Calculated properties

formula; space group; functional; calculated band-gap energy [eV]
YbAsS; Pnma; HSE06; 0.0
Sr4AgF10; R-3m; HSE06; 1.9
Na3GaSe3; P21/c; HSE06; 3.2
CdGeN2; I-42d; HSE06; 2.0
(ClO2)SbF6; P2/c; HSE06; 4.1
CsBeP; C2/m; HSE06; 2.5
FrHgCl2; I4mm; HSE06; 0.9
Na5HfAs3; P21/c; r2SCAN; 1.2
Na2IrH2F8; C2/m; r2SCAN; 0.7
Sn5W8O22; P63/m; r2SCAN+U; 1.8
Gd(SH)3; P63/m; HSE06; 3.0
BaGaN; Cmcm; HSE06; 0.0